First-principles data

We ran r²SCAN+rVV10 on a neutral S vacancy (site 2 of 5) in W3MoS5Te3 (Pm) (24-atom cell, from the pure elements) and found that its E_f is 3.84 eV. When a neutral tellurium monovacancy (site 1 of 4) in ordered Mg0.125Cd0.875Te (Fmm2) (32-atom cell, μi = μi(pure element)) is calculated with r²SCAN+rVV10, the E_f is 2.94 eV. When a neutral tellurium antisite on the selenium site (next to 6 Sb) in ScSbSeTe2 (C2/m) (30-atom cell, μi = μi(pure element)) is calculated with r²SCAN+D3(BJ), the E_f is 0.54 eV. When a neutral arsenic monovacancy (site 3 of 3) in InAl4P2As3 (Cm) (30-atom cell, μi = μi(pure element)) is calculated with PET-OMat-S+D3(BJ) (machine-learned potential), the E_f is 3.79 eV. We ran r²SCAN on a neutral copper monovacancy (next to 8 Al and 2 Ir) in RuIrCu2Al8 (P422) (48-atom cell, μi = μi(pure element)) and found that its E_f is 1.10 eV. When a neutral titanium monovacancy (12-fold site) in TiW (R3) (supercell size: 32 atoms, chemical potential limit: W-rich) is calculated with HSE06 (remark: doubtful: it includes the strain energy of another functional's geometry), the E_f is 3.29 eV. We ran LDA on a neutral Ca vacancy in a sheet of Ca2MnBr6 (27-atom cell, from the pure elements) (remark: doubtful: it includes the strain energy of another functional's geometry) and found that its E_f is 6.59 eV. When a neutral molybdenum monovacancy in Zr2MoCu (Fm-3m) (32-atom cell, μi = μi(pure element)) is calculated with PET-MAD-S 1.6 (machine-learned potential), the E_f is 0.66 eV. We ran PBEsol on a neutral germanium monovacancy (site 2 of 3) in BaGe6 (P21/m) (supercell size: 28 atoms, chemical potential limit: Ba-rich) and found that its E_f is 0.33 eV. When a neutral rhodium self-interstitial in hcp Rh (36-atom cell, μi = μi(pure element)) is calculated with BEEF-vdW (remark: doubtful: it includes the strain energy of another functional's geometry), the E_f is 9.01 eV. We ran r²SCAN on a neutral hydrogen interstitial defect in B-Ta2O5 (supercell size: 28 atoms, chemical potential limit: Ta-rich) and found that its E_f is 1.08 eV. When a neutral germanium antisite on the cobalt site (9-fold site) in Co2Ge (P4/nmm) (supercell size: 24 atoms, chemical potential limit: Co-rich) is calculated with PBEsol, the E_f is 0.79 eV.